Calculated properties

α-Al2O3 (space group R-3c), Co on Al's site, charge -1, 3 unpaired electrons, no free-carrier scattering, 1e20 defects/cm³, averaged over directions by HSE06 (partly with r2SCAN force constants) + T-matrix and Boltzmann transport (remark: the same calculation in r2SCAN missed its lab check on dopants that give free carriers; the defect's scattering is probably a little low; leaves out scattering by the defect's spin or reorientation) => LTC at 300 K with the defect modelled solely by changes in interatomic force constants 35.0 W m⁻¹ K⁻¹
non-crystalline Ga2O3, Ga atom (bonded to 5 O; to 6 O without the defect; 2.58 Å from the defect) at an O vacancy (charge +2; the missing O was bonded to 4 Ga; nearest metals Ga at 1.9 Å, Ga at 2.1 Å, Ga at 2.4 Å, Ga at 2.6 Å and Ga at 3.1 Å) by r²SCAN (remark: such values missed their lab check; a learned potential made the glass) => ⁷¹Ga quadrupolar coupling constant C_Q 16.9 MHz, quadrupolar asymmetry parameter η_Q 0.24
Ir2/Cu(111), lowest heaped or upright form by r2SCAN+rVV10 => shortest intracluster Ir–Ir distance 2.26 Å, shortest distance to a surface Cu atom 2.35 Å, cluster charge by Bader (QTAIM) partitioning -0.36 e, Hirshfeld net spin population N↑ − N↓ of the cluster 2.5 μB, adhesion energy of the cluster to the support, without cluster relaxation energy (positive = attractive) 3.77 eV
PdSi (space group Pnma), interstitial Si by r2SCAN + transition-state theory with r2SCAN vibrations (remark: this method missed its lab check on diffusion in compounds; its lowest form is Si on Pd's site plus Pd interstitial; a lower path may exist) => log10 of the defect diffusion coefficient along the a axis in cm²/s at 300 °C -9.4